Calculated properties

Q: What does HSE06 give for B replacing F in rutile magnesium difluoride (remark: this charge state isn't settled)?
A: The distance from the B atom to its nearest neighbour, Mg (charge -2) is 2.21 Å and the displacement of the B atom from the lattice site (charge -2) is 1.26 Å.